DFT results

At the r2SCAN level, ZnBeSi4O10 [P2] shows a crystal density of 2.78 g cm⁻³ and an atomization energy per atom of 6.10 eV atom⁻¹.